Computed values

Compound, Symmetry, Case, Functional, Average DOS within approximately ±0.2 eV of the Fermi level [states/eV per atom]
(001)-oriented Ni₃Ge₄ surface, #12, thickness t = 4.7 Å, DFT-LDA, 0.667
Ni2CuAl4, R-3m, "(11-20) surface, 10.1 Å film", optB88-vdW, 0.360